Crystal; Space group; Case; Functional; Remark; Result
θ-Al2O3; C2/m; N on O's site, charge +2, spin 1/2, on the O site with 3 Al at a mean 1.83 Å, about C1 symmetry, nucleus: Al with 4 O at 1.72 to 1.85 Å, 2.7 Å from the atom with the most spin; PBEsol on HSE06 geometries; -; "e²qQ/h of ²⁷Al 13.0 MHz; Voronoi spin population of the atom 0.002 electrons"
wurtzite aluminum nitride; P6_3mc, no. 186; Cl on the N site (Cl_{N}), charge -1, spin 1/2, about Cs symmetry, nucleus: Al with 4 N at 1.92 to 2.03 Å, 2.69 Å from the atom with the most spin; PBEsol on HSE06 geometries; the sign means little, as η is near 1; e²qQ/h of ²⁷Al -1.93 MHz